Simulation summary

Within DFT (r2SCAN), interstitial F in NbN (P-6m2) (most stable site, F next to 3 Nb and 6 N) is found to have a minimum F-Nb distance of 1.94 angstrom, a minimum F-N distance of 2.35 angstrom and a F offset from the nearest ideal Nb position of 1.72 angstrom.